Computed values

Compound & Space group & System & Method & Remark & Result \\
\hline
Pt2Al3 & P-3m1, no. 164 & ε_[0001] = -1.2%, uniaxial & rMS-RPBEl & - & density of states within about 0.2 eV of the Fermi level 0.178 states/eV per atom; energy relative to the unstrained cell 2.012 meV/atom; uniaxial stress, positive in tension -3.398 GPa \\
Si2CGe & Pmc21 & -1.5% biaxial strain in the (100) plane & SCAN & - & density of states within about 0.2 eV of the Fermi level 0.054 states/eV per atom \\
IrCu3Al3 & R3m, no. 160 & - & PBEsol & - & density of states within about 0.2 eV of the Fermi level 0.384 states/eV per atom \\
CaPd5 & F-43m, no. 216 & lattice parameters set to SrPd5 values & PBEsol & - & density of states within about 0.2 eV of the Fermi level 0.738 states/eV per atom \\
RaN2 & C2/c, no. 15 & (010)-plane biaxial strain: +1.5% & r²SCAN & - & density of states within about 0.2 eV of the Fermi level 0.592 states/eV per atom; energy relative to the unstrained cell 1.952 meV/atom; mean in-plane stress, positive in tension 1.194 GPa \\
MgPt2Ga & Fm-3m, no. 225 & - & LAK & - & density of states within about 0.2 eV of the Fermi level 0.410 states/eV per atom; mean Fermi velocity 8.499 10⁵ m/s \\
ScAlSi2 & P-3m1, no. 164 & lattice parameters set to YAlSi2 values & r²SCAN & - & density of states within about 0.2 eV of the Fermi level 0.285 states/eV per atom; shear modulus (Hill average) 30.67 GPa; Young's modulus (Hill average) 77.95 GPa; elastic constant C11 123.0 GPa; elastic constant C12 57.94 GPa; elastic constant C13 23.13 GPa \\
Ta2C & I4/mcm, no. 140 & - & LDA & - & density of states within about 0.2 eV of the Fermi level 0.442 states/eV per atom \\
Au4Zn2Al & I4/mmm, no. 139 & (001)-plane biaxial strain: +1.6% & AM05 & doubtful: it relaxed to a cell whose proportions differ from the given one's by over 8% & density of states within about 0.2 eV of the Fermi level 0.300 states/eV per atom; energy relative to the unstrained cell 2.471 meV/atom; mean in-plane stress, positive in tension 1.387 GPa \\
Sc2CuAl3 & P3m1, no. 156 & - & r²SCAN & - & density of states within about 0.2 eV of the Fermi level 0.542 states/eV per atom; shear modulus (Hill average) 61.61 GPa; Young's modulus (Hill average) 148.4 GPa; elastic constant C11 201.4 GPa; elastic constant C12 52.83 GPa; elastic constant C13 54.77 GPa \\
Y3RuPb3Ge2 & P-62m, no. 189 & lattice parameters set to Y3RuGa3Ge2 values & optB88-vdW & doubtful & density of states within about 0.2 eV of the Fermi level 0.454 states/eV per atom \\
Rh3Cu7 & Cm, no. 8 & - & r²SCAN & - & density of states within about 0.2 eV of the Fermi level 0.756 states/eV per atom \\
TaNbCo4Mo2 & P-4m2, no. 115 & - & PBEsol & - & density of states within about 0.2 eV of the Fermi level 1.308 states/eV per atom \\
TiMnPtIn & F-43m, no. 216 & lattice parameters set to TiMnPtAl values & WC & - & density of states within about 0.2 eV of the Fermi level 0.263 states/eV per atom; mean Fermi velocity 2.020 10⁵ m/s; largest spin moment on one atom 0.000 μB \\
YCd4 & P2_1/m, no. 11 & lattice parameters set to YGa4 values & r²SCAN & doubtful: a control may not isolate what it is meant to, or may not be quite as described & density of states within about 0.2 eV of the Fermi level 0.570 states/eV per atom \\
Mg4IrPtIn2 & P-6m2, no. 187 & - & optB88-vdW & - & density of states within about 0.2 eV of the Fermi level 0.515 states/eV per atom \\